Calculated properties

monoclinic Br$_{3}$Fr$_{2}$I$_{2}$K$_{3}$ (space group C2/m, monoclinic)
functional: DFT-PBEsol
lowest optical phonon at the zone centre (negative if imaginary): 21.92 cm⁻¹
mean electronic relative permittivity: 2.795
long-wavelength refractive index (mean over directions): 1.672

monoclinic Au$_{2}$Bi$_{2}$CsK$_{3}$ (space group Pm, monoclinic)
functional: SevenNet-l3i5 (machine-learned potential)
remark: doubtful: it relaxed to a cell whose proportions differ from the given one's by over 8%
formation energy: -0.46 eV per atom

Pb5SiC2 (space group R3m)
functional: PET-OMat-S (machine-learned potential)
volume: 25.9 Å³ per atom

tetragonal Fe$_{2}$Mn$_{2}$Ni (space group I4mm, tetragonal), -0.5% uniaxial strain along [001]
functional: SevenNet-0 (machine-learned potential)
volume: 10.9 Å³ per atom

monoclinic Pb$_{6}$SSe$_{5}$ (space group C2/m, monoclinic)
functional: PET-OMAD-S (machine-learned potential)
volume: 28.0 Å³ per atom

tetragonal silver cadmium iodide (space group I$\bar{4}$2m, tetragonal)
functional: DFT-HSE06
volume: 39.9 Å³ per atom

YPbGe (space group Pm)
functional: rev-vdW-DF2
energy of mixing from YGe2 and YPb2 in the Cmcm structure: 75.97 meV/atom

hexagonal Ga$_{2}$P$_{2}$Sr (space group P6$_{3}$/mmc, hexagonal)
functional: optPBE-vdW
remark: doubtful
mean electron effective mass: 0.07 electron masses

orthorhombic IrPtW$_{2}$ (space group Cmmm, orthorhombic)
functional: PET-OMat-S (machine-learned potential)
elastic Debye temperature: 374.2 K

tetragonal BaS$_{5}$Sr$_{4}$ (space group I4/mmm, tetragonal)
functional: DFT-r2SCAN
volume: 28.8 Å³ per atom

rhombohedral CdF$_{6}$Si (space group R$\bar{3}$, rhombohedral)
functional: DFT (LDA)
theoretical band gap: 4.83 eV

tetragonal Co$_{2}$CuIn (space group P4/mmm, tetragonal)
functional: vdW-DF2
theoretical band gap: 0.00 eV